{"formula": "Co(0001) with an adatom", "case": "added Co atom (originally bonded to 3 Co) carrying 2 hfac, 1.31 nm² cell", "xc": "r2SCAN+rVV10", "remark": "crowded by its periodic images", "Co Bader charge [e]": 1.03, "total Bader charge of the ligands [e]": -3.41, "outward atomic displacement of Co [angstrom]": 0.19, "minimum bond length of the Co atom to the surface [angstrom]": 2.34, "number of remaining Co–surface bonds": 4}